DFT results

crystal  space group  functional  permittivity at 633 nm (ε1)  permittivity at 633 nm (ε2)
Y6As2PS3  #12  r2SCAN  2.2  0.76